{"compound": "SnRb₂Br₂F₂", "space_group": "Pnma", "method": "r²SCAN+rVV10", "formation energy [eV per atom]": -2.18}
{"compound": "Be₂GeO₄", "space_group": "I4̄2m", "system": "temperature: 300", "method": "r²SCAN", "lattice contribution to the thermal conductivity at 300 K, maximized over direction (Boltzmann equation, r2SCAN functional) [W/(m K)]": 78.33, "lattice contribution to the thermal conductivity at 300 K (directional average, single isotope per element, r2SCAN + BTE) [W/(m K)]": 67.89, "four-phonon scattering fraction for heat-carrying modes at 300 K from the Boltzmann transport equation with r2SCAN [%]": 2.0, "r2SCAN BTE mean free path Λ_50 at 50% thermal conductivity accumulation at 300 K [nm]": 146.3, "κ_L along a at 300 K (BTE, r2SCAN) [W/(m K)]": 53.99, "BTE-calculated b-direction phonon thermal conductivity κ_ph at 300 K in r2SCAN [W/(m K)]": 53.99}
{"compound": "NbRuSn", "space_group": "F-43m", "method": "r²SCAN", "V/N [Å^3/atom]": 19.8}
{"compound": "MnMg₃O₄", "space_group": "Pm3̄m", "system": "temperature: 300, grain: 20", "method": "HSE06", "τ_4ph⁻¹/τ_tot⁻¹ for heat-carrying phonons at T = 300 K (HSE06, Boltzmann equation) [%]": 8.3, "phonon mean free path at which the normalized cumulative κ_L reaches 0.5 (BTE with HSE06, T = 300 K) [nm]": 105.5}
{"compound": "CdPb₃Te₄", "space_group": "Pm3̄m", "method": "r²SCAN+rVV10", "modulus of rigidity (G) [GPa]": 26, "Young's modulus of elasticity [GPa]": 65}
{"compound": "Sn₄SbPTe₄", "space_group": "C2/m", "system": "(001) face", "method": "r²SCAN", "surface energy [J/m^2]": 0.21}
{"compound": "beryllium diphosphide", "space_group": "I4₁/a", "method": "r²SCAN", "volumetric mass density [g/cm^3]": 2.49, "E_hull (compound itself excluded from the hull) [meV per atom]": -215, "cohesion energy [eV per atom]": 3.92, "observed": "BeP2 (phase not stated): density 2.49 g/cm³"}
{"compound": "BeZn₃Se₄", "space_group": "P4̄3m", "system": "temperature: 300", "method": "Boltzmann equation in PET-MAD, on a structure that the potential relaxed and DFT didn't", "off-diagonal fraction κ_OD/κ_L at 300 K (phonon Boltzmann transport, MLFF) [%]": 1.06, "relative contribution of four-phonon processes to the scattering of heat-carrying modes at 300 K, from the Boltzmann transport equation with a machine-learned potential [%]": 13.6, "phonon MFP at 50% of cumulative κ_L at 300 K from the Boltzmann transport equation with an MLIP [nm]": 142.1, "lattice contribution to the a-axis thermal conductivity at 300 K (MLFF + BTE) [W/(m K)]": 17.91, "κ_ph,b (300 K, MLIP + BTE) [W/(m K)]": 17.91, "lattice thermal conductivity κ_L in the c direction at 300 K from the phonon BTE with a machine learning interatomic potential [W/(m K)]": 17.91}
{"compound": "beryllium orthovanadate", "space_group": "C2", "system": "temperature: 300", "method": "Boltzmann equation in the hybrid HSE06", "mean phonon thermal conductivity at 300 K from Boltzmann transport with the HSE06 hybrid functional [W/(m K)]": 10.56, "smallest eigenvalue of the HSE06 κ_l tensor at 300 K [W/(m K)]": 8.40, "lattice thermal conductivity anisotropy ratio κ_max/κ_min at 300 K (BTE, HSE06)": 1.68, "HSE06 mean relative line width of the phonon modes at 300 K from the Peierls-Boltzmann equation [%]": 1.44, "wave-like tunneling fraction of κ_L at 300 K from the Boltzmann transport equation with HSE06 [%]": 3.07}
{"compound": "AlTcMoB₂", "space_group": "Cmcm", "method": "r²SCAN", "V/N [Å^3/atom]": 10.7}
{"compound": "LaSiN₂H", "space_group": "Pca2₁", "system": "temperature: 300", "method": "r²SCAN", "lattice contribution to the thermal conductivity at 300 K, maximized over direction (Boltzmann equation, r2SCAN functional) [W/(m K)]": 19.72, "lattice contribution to the thermal conductivity at 300 K (directional average, single isotope per element, r2SCAN + BTE) [W/(m K)]": 15.63, "four-phonon scattering fraction for heat-carrying modes at 300 K from the Boltzmann transport equation with r2SCAN [%]": 4.1, "r2SCAN BTE mean free path Λ_50 at 50% thermal conductivity accumulation at 300 K [nm]": 90.8, "κ_L along a at 300 K (BTE, r2SCAN) [W/(m K)]": 16.39, "BTE-calculated b-direction phonon thermal conductivity κ_ph at 300 K in r2SCAN [W/(m K)]": 10.46}
{"compound": "Sn₁₈Zn₄Ba₄Ge", "space_group": "I4̄3m", "system": "temperature: 600, bands: hse06, carriers: holes, doping: 19", "method": "strained cells' stresses (r²SCAN)", "longitudinal modulus used as AMSET input [GPa]": 75}
{"compound": "IrSn₃F₃", "space_group": "Im3̄", "method": "r²SCAN+rVV10", "calculated band gap E_g [eV]": 1.31}
{"compound": "Y2NbC2", "space_group": "P-3m1", "system": "spin-orbit: if heavy", "method": "anisotropic Eliashberg theory in r²SCAN", "superconducting transition temperature from anisotropic Eliashberg theory in r2SCAN, including any correction for spin-orbit coupling [K]": 1.6}
{"compound": "Cd₂MgPI₃", "space_group": "Pm", "method": "r²SCAN+rVV10", "calculated smallest valence-to-conduction band separation at the same k-point [eV]": 1.99}
{"compound": "Hg2Ni3TeO8", "space_group": "R-3m", "method": "r²SCAN+U", "Λ_50 (r2SCAN+U phonon BTE, 300 K) [nm]": 13.2, "relative weight of four-phonon processes in the scattering of heat-conducting phonons at 300 K (r2SCAN+U Boltzmann transport) [%]": 15.0}